Simulation summary

Formula & Symmetry & Theory & Volume [Å³ per atom] \\
\hline
MnNiTe2O8 & P-3m1 & DFT-r2SCAN & 13.2 \\